* step Si(CH3)2(CHCH2)* → Si(CH3)2* + CH2CH* on the θ phase of CuAl2, (101) facet, Al/Cu-terminated: harmonic transition-state theory on rev-vdW-DF2 (remark: this method missed its lab check on barriers) base-10 logarithm of the forward reaction rate constant in s⁻¹ at 200 °C 8.7, base-10 logarithm of the forward reaction rate constant in s⁻¹ at 300 °C 9.6, base-10 logarithm of the forward reaction rate constant in s⁻¹ at 400 °C 10.2, base-10 logarithm of the per-site reverse rate constant in s⁻¹ at 300 °C and unit coverages 9.7
* splitting of surface-bound Ti(CH3)Cl3 into surface-bound Ti(CH3)Cl2 and one chlorine adatom on the Si termination of C54-TiSi2(111) precovered with N(CH3)2 at an areal density of 3.7 nm⁻², 1.36 nm² cell: harmonic transition-state theory on optB88-vdW//rev-vdW-DF2 (remark: the same calculation in rev-vdW-DF2 missed its lab check on clean surfaces' barriers; the barrier may be far too high, as the path may not begin at the reactant's lowest pose; the saddle has no imaginary mode on a rigid slab; the surface itself rearranges; the layer rearranges into a higher form than its reference, and a lower one may exist; may be too fast, as any rise to the separated fragments isn't counted) base-10 logarithm of the forward reaction rate constant in s⁻¹ at 200 °C -4.1, base-10 logarithm of the forward reaction rate constant in s⁻¹ at 300 °C -1.6, base-10 logarithm of the forward reaction rate constant in s⁻¹ at 400 °C 0.2, log10(sr) at 300 °C, with sr the reactive sticking coefficient without blocking by the layer -11.5
* decomposition step of surface-bound cyclic C(CH3)N(CH3)SiHN(CH3) to cyclic C(CH3)N(CH3)SiN(CH3) plus adsorbed H on Ni(111): harmonic transition-state theory on optB88-vdW//rev-vdW-DF2 (remark: the same calculation in rev-vdW-DF2 missed its lab check on barriers; the barrier may be far too high, as the top wasn't joined to the reactant; no saddle, as the path falls straight to the products) base-10 logarithm of the forward reaction rate constant in s⁻¹ at 200 °C 8.8, base-10 logarithm of the forward reaction rate constant in s⁻¹ at 300 °C 9.3, base-10 logarithm of the forward reaction rate constant in s⁻¹ at 400 °C 9.7, base-10 logarithm of the per-site reverse rate constant in s⁻¹ at 300 °C and unit coverages 6.0
* the reaction Ni(iPr-dad)* → Ni(CH3CH(CH3)NCHCHNC(CH3)CH3)* + H* on Ni/Si-terminated NiSi(010) (axes b < a < c), iPr-dad: 1,4-diisopropyl-1,4-diazabutadiene: harmonic transition-state theory on rev-vdW-DF2 (remark: this method missed its lab check on barriers; the surface itself rearranges) base-10 logarithm of the forward reaction rate constant in s⁻¹ at 200 °C 7.0, base-10 logarithm of the forward reaction rate constant in s⁻¹ at 300 °C 7.9, base-10 logarithm of the forward reaction rate constant in s⁻¹ at 400 °C 8.6
* the reaction CH3CH2OH* → CH2CH2OH* + H* on Ru(0001) precovered with 2.9 PF3 per nm², 1.02 nm² cell: harmonic transition-state theory on RPBE//rev-vdW-DF2 base-10 logarithm of the forward reaction rate constant in s⁻¹ at 200 °C 3.3, base-10 logarithm of the forward reaction rate constant in s⁻¹ at 300 °C 4.9, base-10 logarithm of the forward reaction rate constant in s⁻¹ at 400 °C 6.0, base-10 logarithm of the per-site reverse rate constant in s⁻¹ at 300 °C and unit coverages 7.1
* IrF6* → IrF5* + F* elementary reaction on Si-terminated IrSi ((011) facet, axes b < a < c) with an Si precoverage of 7.6 per nm², 1.57 nm² cell: harmonic transition-state theory on optB88-vdW//rev-vdW-DF2 (remark: the same calculation in rev-vdW-DF2 missed its lab check on clean surfaces' barriers; the surface itself rearranges; an adsorbed state may be short-lived; it may split as it lands; may be too fast, as any rise to the separated fragments isn't counted; further bonds break past the saddle) base-10 logarithm of the forward reaction rate constant in s⁻¹ at 200 °C 12.3, base-10 logarithm of the forward reaction rate constant in s⁻¹ at 300 °C 12.4, base-10 logarithm of the forward reaction rate constant in s⁻¹ at 400 °C 12.5
* reaction dmap* → CH3N(CH3)CH2C(CH3)O* + H* on Al-terminated Ni2Al3(10-11), dmap: 1-dimethylamino-2-propoxide: harmonic transition-state theory on optB88-vdW//rev-vdW-DF2 (remark: the same calculation in rev-vdW-DF2 missed its lab check on barriers; the barrier may be too low, as DFT didn't follow the whole path) base-10 logarithm of the forward reaction rate constant in s⁻¹ at 200 °C -1.7, base-10 logarithm of the forward reaction rate constant in s⁻¹ at 300 °C 1.0, base-10 logarithm of the forward reaction rate constant in s⁻¹ at 400 °C 2.9, base-10 logarithm of the per-site reverse rate constant in s⁻¹ at 300 °C and unit coverages -1.2
* reaction Ru(Me-amd)2(CO)2* → Ru(CH3NC(CH3)NCH2)(Me-amd)(CO)2* + H* on Al-terminated RuAl(100) precovered with 22.3 Ru per nm², 1.61 nm² cell, Me-amd: N,N'-dimethylacetamidinate: harmonic transition-state theory on RPBE//rev-vdW-DF2 (remark: an adsorbed state may be short-lived; the search may have missed a lower arrangement of the layer; may be too fast, as any rise to the separated fragments isn't counted) base-10 logarithm of the forward reaction rate constant in s⁻¹ at 200 °C 11.7, base-10 logarithm of the forward reaction rate constant in s⁻¹ at 300 °C 12.0, base-10 logarithm of the forward reaction rate constant in s⁻¹ at 400 °C 12.3
* AlI3(ads) → AlI2(ads) + I(ads) on Al3Ta(110) (Al termination, Cl precoverage 8.6 nm⁻²), 1.4 nm² cell: harmonic transition-state theory on RPBE//rev-vdW-DF2 (remark: the surface itself rearranges; the layer rearranges into a lower form than its reference; the layer has a lower arrangement that the search missed; counts from the reactant's rearranged layer; may include a further rebuilding of the surface; may be too fast, as any rise to the separated fragments isn't counted; the reactant is unbound in this method, so this means little) base-10 logarithm of the forward reaction rate constant in s⁻¹ at 200 °C -2.3, base-10 logarithm of the forward reaction rate constant in s⁻¹ at 300 °C 0.3, base-10 logarithm of the forward reaction rate constant in s⁻¹ at 400 °C 2.1
* reaction Rh(cod)(Cp)* → Rh(cyclo[CH2CH2CHCHCH2CHCHCH])(Cp)* + H* on Rh(111) precovered with 7.6 O per nm², 1.57 nm² cell, cod: 1,5-cyclooctadiene: harmonic transition-state theory on r2SCAN+rVV10//rev-vdW-DF2 (remark: the same calculation in rev-vdW-DF2 missed its lab check on clean surfaces' barriers; the layer rearranges into a higher form than its reference, and a lower one may exist; the layer has a lower arrangement that the search missed; the search may have missed a lower arrangement of the layer; the slab's lower magnetic state isn't used; may be too fast, as any rise to the separated fragments isn't counted) base-10 logarithm of the forward reaction rate constant in s⁻¹ at 200 °C 4.9, base-10 logarithm of the forward reaction rate constant in s⁻¹ at 300 °C 6.5, base-10 logarithm of the forward reaction rate constant in s⁻¹ at 400 °C 7.6
* surface reaction Mo((CH3)3CN)2Cl2(a) → Mo(CH3C(CH2)(CH3)N)((CH3)3CN)Cl2(a) + H(a) on Mo(110) with a preadsorbed O density of 11.4 nm⁻², 1.75 nm² cell: harmonic transition-state theory on rev-vdW-DF2 (remark: this method missed its lab check on clean surfaces' barriers; the layer rearranges into a higher form than its reference, and a lower one may exist; it may split as it lands; the layer has a lower arrangement that the search missed; the barrier may be too high, as the path starts above the reactants' lowest state; may be too fast, as any rise to the separated fragments isn't counted) base-10 logarithm of the forward reaction rate constant in s⁻¹ at 200 °C -2.0, base-10 logarithm of the forward reaction rate constant in s⁻¹ at 300 °C 0.7, base-10 logarithm of the forward reaction rate constant in s⁻¹ at 400 °C 2.7
* reaction AlH(CH3)2* → AlH(CH3)* + CH3* on the Al/Ni termination of NiAl(110) precovered by acac at 2.4 per nm², 1.64 nm² cell, acac: acetylacetonate: harmonic transition-state theory on optB88-vdW//rev-vdW-DF2 (remark: the same calculation in rev-vdW-DF2 missed its lab check on clean surfaces' barriers; an adsorbed state may be short-lived) base-10 logarithm of the forward reaction rate constant in s⁻¹ at 200 °C 7.7, base-10 logarithm of the forward reaction rate constant in s⁻¹ at 300 °C 8.5, base-10 logarithm of the forward reaction rate constant in s⁻¹ at 400 °C 9.0
* the reaction IrH(CO)4* + O* → IrH(CO)3* + CO2* on Ir(111) precovered with 7.4 O per nm², 1.61 nm² cell: harmonic transition-state theory on RPBE//rev-vdW-DF2 (remark: an adsorbed state may be short-lived; the barrier may be too low, as DFT didn't follow the whole path; DFT didn't follow the whole path; an earlier saddle may be higher; may be too fast, as any rise to the separated fragments isn't counted) log10 of the site-normalized forward rate constant in s⁻¹ at unit coverages, 200 °C 4.1, log10 of the site-normalized forward rate constant in s⁻¹ at unit coverages, 300 °C 5.6, log10 of the site-normalized forward rate constant in s⁻¹ at unit coverages, 400 °C 6.6
* surface dissociation step SiCl2I* + * → SiClI* + Cl* on Si/Ti-terminated Ti5Si3(0001): harmonic transition-state theory on RPBE//rev-vdW-DF2 (remark: the program warned about an electronic state; the barrier may be too low, as DFT didn't follow the whole path) base-10 logarithm of the forward reaction rate constant in s⁻¹ at 200 °C 6.4, base-10 logarithm of the forward reaction rate constant in s⁻¹ at 300 °C 7.6, base-10 logarithm of the forward reaction rate constant in s⁻¹ at 400 °C 8.4, base-10 logarithm of the per-site reverse rate constant in s⁻¹ at 300 °C and unit coverages -3.6
* reaction Al(CH3CH(CH2)CH3)2(CH3)* → Al(CH3CH(CH2)CH3)2* + CH3* on Al-terminated D023-ZrAl3(110): harmonic transition-state theory on rev-vdW-DF2 (remark: this method missed its lab check on barriers) base-10 logarithm of the forward reaction rate constant in s⁻¹ at 200 °C 12.6, base-10 logarithm of the forward reaction rate constant in s⁻¹ at 300 °C 12.6, base-10 logarithm of the forward reaction rate constant in s⁻¹ at 400 °C 12.7, base-10 logarithm of the per-site reverse rate constant in s⁻¹ at 300 °C and unit coverages 10.3, base-10 logarithm of the reactive sticking coefficient at 300 °C 0.0
* W(CH3)6* → W(CH3)5* + CH3* step on Si-terminated tetragonal-phase WSi2(112) at an I pre-coverage of 4.8 nm⁻², 1.24 nm² cell: harmonic transition-state theory on rev-vdW-DF2 (remark: this method missed its lab check on clean surfaces' barriers; the barrier may be too high, as the path starts above the reactants' lowest state; the surface itself rearranges; the layer rearranges into a higher form than its reference, and a lower one may exist; the path may rise further; only an estimate, as no saddle converged; may be too fast, as any rise to the separated fragments isn't counted) base-10 logarithm of the forward reaction rate constant in s⁻¹ at 200 °C 3.6, base-10 logarithm of the forward reaction rate constant in s⁻¹ at 300 °C 5.1, base-10 logarithm of the forward reaction rate constant in s⁻¹ at 400 °C 6.1, log10(sr) at 300 °C, with sr the reactive sticking coefficient without blocking by the layer -8.5
* cleavage of AlH2I* into AlHI* and H* on Al/Cu-terminated η2-CuAl(001) (setting with b shortest and a longest): harmonic transition-state theory on r2SCAN+rVV10//rev-vdW-DF2 (remark: the same calculation in rev-vdW-DF2 missed its lab check on barriers; a lower path, on which other bonds change too, may exist; the barrier may be too low, as DFT didn't follow the whole path) base-10 logarithm of the forward reaction rate constant in s⁻¹ at 200 °C 5.2, base-10 logarithm of the forward reaction rate constant in s⁻¹ at 300 °C 6.6, base-10 logarithm of the forward reaction rate constant in s⁻¹ at 400 °C 7.6, base-10 logarithm of the per-site reverse rate constant in s⁻¹ at 300 °C and unit coverages 8.0, base-10 logarithm of the reactive sticking coefficient at 300 °C 0.0
* SiHCl3(ads) → SiCl3(ads) + H(ads) on Mo3Si(110) (Si termination, N precoverage 11.8 nm⁻²), 1.35 nm² cell: harmonic transition-state theory on optB88-vdW//rev-vdW-DF2 (remark: the same calculation in rev-vdW-DF2 missed its lab check on clean surfaces' barriers; the surface itself rearranges; the layer rearranges into a lower form than its reference; the layer has a lower arrangement that the search missed; counts from the reactant's rearranged layer; may include a further rebuilding of the surface) base-10 logarithm of the forward reaction rate constant in s⁻¹ at 200 °C 6.7, base-10 logarithm of the forward reaction rate constant in s⁻¹ at 300 °C 7.6, base-10 logarithm of the forward reaction rate constant in s⁻¹ at 400 °C 8.3
* reaction Hf(N(CH3)2)Cp(NH)* → Hf(HN(CH3)2)CpN* on Hf/N-terminated HfN(100): harmonic transition-state theory on r2SCAN+rVV10//rev-vdW-DF2 (remark: the same calculation in rev-vdW-DF2 missed its lab check on barriers) base-10 logarithm of the forward reaction rate constant in s⁻¹ at 200 °C -15.7, base-10 logarithm of the forward reaction rate constant in s⁻¹ at 300 °C -10.6, base-10 logarithm of the forward reaction rate constant in s⁻¹ at 400 °C -6.9, log10 kr (s⁻¹) for the reverse reaction at 300 °C 8.8
* Si2Cl6(ads) → SiCl2SiCl3(ads) + Cl(ads) on TaSi2(10-12) (Si termination, I precoverage 5.2 nm⁻²), 1.53 nm² cell: harmonic transition-state theory on rev-vdW-DF2 (remark: this method missed its lab check on clean surfaces' barriers; the saddle has no imaginary mode on a rigid slab; may be too fast, as any rise to the separated fragments isn't counted) base-10 logarithm of the forward reaction rate constant in s⁻¹ at 200 °C -3.1, base-10 logarithm of the forward reaction rate constant in s⁻¹ at 300 °C -0.6, base-10 logarithm of the forward reaction rate constant in s⁻¹ at 400 °C 1.2, log10(sr) at 300 °C, with sr the reactive sticking coefficient without blocking by the layer -12.9
* surface dissociation step N(CH3)2* + * → CH3NCH2* + H* on Co/Si-terminated CoSi2(110): harmonic transition-state theory on optB88-vdW//rev-vdW-DF2 (remark: the same calculation in rev-vdW-DF2 missed its lab check on barriers) base-10 logarithm of the forward reaction rate constant in s⁻¹ at 200 °C 0.3, base-10 logarithm of the forward reaction rate constant in s⁻¹ at 300 °C 2.5, base-10 logarithm of the forward reaction rate constant in s⁻¹ at 400 °C 4.0, base-10 logarithm of the per-site reverse rate constant in s⁻¹ at 300 °C and unit coverages 3.2
* SiH3F* dissociation to SiH2F* + H* over Si-terminated HfSi(210) (lattice constants b < c < a): harmonic transition-state theory on r2SCAN+rVV10//rev-vdW-DF2 (remark: the same calculation in rev-vdW-DF2 missed its lab check on barriers) base-10 logarithm of the forward reaction rate constant in s⁻¹ at 200 °C 10.5, base-10 logarithm of the forward reaction rate constant in s⁻¹ at 300 °C 11.0, base-10 logarithm of the forward reaction rate constant in s⁻¹ at 400 °C 11.4, base-10 logarithm of the per-site reverse rate constant in s⁻¹ at 300 °C and unit coverages 12.0, base-10 logarithm of the reactive sticking coefficient at 300 °C 0.0
* MoO2Cl2(ads) → MoOCl2(ads) + O(ads) on MoSi2(112) (tetragonal, Si termination, I precoverage 5.6 nm⁻²), 1.24 nm² cell: harmonic transition-state theory on rev-vdW-DF2 (remark: this method missed its lab check on clean surfaces' barriers; the surface itself rearranges; the layer rearranges into a higher form than its reference, and a lower one may exist; the search may have missed a lower arrangement of the layer; may be too fast, as any rise to the separated fragments isn't counted) base-10 logarithm of the forward reaction rate constant in s⁻¹ at 200 °C 7.0, base-10 logarithm of the forward reaction rate constant in s⁻¹ at 300 °C 8.1, base-10 logarithm of the forward reaction rate constant in s⁻¹ at 400 °C 8.8, log10(sr) at 300 °C, with sr the reactive sticking coefficient without blocking by the layer 0.0
* cleavage of SiH2I2* into SiH2I* and I* on CsCl-structured RuSi(110) with Ru/Si termination and 14.4 preadsorbed Si per nm², 0.97 nm² cell: harmonic transition-state theory on rev-vdW-DF2 (remark: this method missed its lab check on clean surfaces' barriers) base-10 logarithm of the forward reaction rate constant in s⁻¹ at 200 °C 5.9, base-10 logarithm of the forward reaction rate constant in s⁻¹ at 300 °C 7.1, base-10 logarithm of the forward reaction rate constant in s⁻¹ at 400 °C 7.9, base-10 logarithm of the reactive sticking coefficient at 300 °C -5.3
* the reaction Pt(CH3)2(Cp)* → Pt(CH3)2* + (Cp)* on Si-terminated PtSi(011) (axes b < a < c): harmonic transition-state theory on r2SCAN+rVV10//rev-vdW-DF2 (remark: the same calculation in rev-vdW-DF2 missed its lab check on barriers; the barrier may be too low, as DFT didn't follow the whole path) base-10 logarithm of the forward reaction rate constant in s⁻¹ at 200 °C 10.7